Simulation summary

RPBE at r2SCAN's lattice gives a S-for-O substitution next to a Si-for-Hf substitution (S_{O}–Si_{Hf}) in monoclinic HfO₂ (q = 0, 4-coordinate O site, point group C1) an interatomic distance d_Si–O from the defect Si, averaged over 2 adjacent O atoms of 1.696 angstrom.